[ωB97X-D3(BJ)] gaseous Pd(PMe3), name: (trimethylphosphine)palladium: Hirshfeld charge on the Pd atom = 0.00 e, Hirshfeld charge on the trimethylphosphine ligand = 0.00 e
[ωB97X-D3(BJ)] gaseous PdCp(NH2)⁺, doublet, cation of: amido(cyclopentadienyl)palladium: Hirshfeld charge on the Pd atom = 0.74 e, Hirshfeld charge on the cyclopentadienyl ligand = 0.24 e, Hirshfeld charge on the amido ligand = 0.02 e, Hirshfeld spin population on the Pd atom = 0.34, Hirshfeld spin population on the cyclopentadienyl ligand = 0.09, Hirshfeld spin population on the amido ligand = 0.57
[ωB97X-D3(BJ)] gaseous Pd(allyl)(NH2)⁻, doublet, anion of: (allyl)(amido)palladium: Hirshfeld charge on the Pd atom = 0.33 e, Hirshfeld charge on the allyl ligand = -0.75 e, Hirshfeld charge on the amido ligand = -0.58 e, Hirshfeld spin population on the Pd atom = 0.57, Hirshfeld spin population on the allyl ligand = 0.33, Hirshfeld spin population on the amido ligand = 0.10